[PBEsol ΔSCF on r²SCAN+rVV10 geometries] hydroxylated α-cristobalite SiO2(101) (single silanols, 4.9 OH/nm²), Si atom (in C4H12N2Si; bonded to 2 N, and to O of the surface) of the adsorbed product of the step O-SiH(NMe2)2* + H → O-Si(NMe2)2* + H2 (earlier: SiH(NMe2)3 binds at O-H and loses NMe2 as HNMe2), adsorbed at a surface density of 0.61 × 10¹⁴ per cm² (remark: not checked against measurements; the product may have lower forms): core-level Si 2p3/2 binding-energy shift (relative to Si bonded to H and 3 N in gaseous SiH(NMe2)3) = 0.73 eV